Calculated properties

| compound | space group | functional | B_0 [GPa] |
|---|---|---|---|
| AsBrZn₂ | P-4m2 | PET-OMAD-S (machine-learned potential) | 43 |